formula & space group & case & method & remark & result \\
\hline
Cd5Hg2STe6 & Cm & - & r2SCAN & - & hole mass (harmonic mean over directions) 0.146 m_e \\
Hf3RuRh2 & P4/mmm & - & HSE06 & - & density of states within about 0.2 eV of the Fermi level 0.449 states/eV per atom \\
CuAuSr$_{2}$P$_{2}$ & P-6m2 & - & HISS & without LO-TO splitting & highest zone-center phonon frequency 263 cm-1 \\
CuFe$_{2}$Zr$_{3}$ & Cmmm & +1% biaxial strain in the (001) plane & PBEsol & - & density of states within about 0.2 eV of the Fermi level 0.691 states/eV per atom; energy relative to the unstrained cell 2.405 meV/atom; mean in-plane stress, positive in tension 2.594 GPa \\